First-principles data

F_Se in ZnSe (charge state +1, F relaxed off-center) was studied in PBEsol (remark: rough, as a distortion around the defect is nearly unstable), where its k_stretch(F–Zn) for the 2 nearest Zn neighbouring F or its starting site equals 3.2 eV/Å², its k_stretch(F–Zn) for the 3rd closest Zn to F among those adjacent to it or to its initial site equals -0.5 eV/Å² and its k_stretch(F–Zn) for the 4th closest Zn to F among those adjacent to it or to its initial site equals -0.5 eV/Å².